First-principles data

ordered Ta0.5Nb0.5Co2 [P-3m1], (0001) in-plane biaxial strain of +2% by WC => net moment 0.41 μB per atom
Gd4Pt7Si2 [Pbam] by PBE+U => net moment 2.20 μB per atom
MnFeNi6 [P4/mmm] by PBE => net moment 1.21 μB per atom
CrFe4B2Si [I4/mcm], at 2.5 GPa by r2SCAN => net moment 1.08 μB per atom